DFT results

We ran PBE on orthorhombic ZrTiCrN<sub>3</sub> (Imm2) and found that its density of states N(E) averaged over approximately E<sub>F</sub> ± 0.2 eV is 0.356 states/eV per atom, its spin polarization near E<sub>F</sub> is -17.21 % and its largest single-site spin moment (m<sub>max</sub>) is 2.117 μ_B.
We ran MACE-MPA-0 (machine-learned potential) on orthorhombic PtIrO<sub>4</sub> (Pmmm) and found that its enthalpy of formation is -0.78 eV atom⁻¹.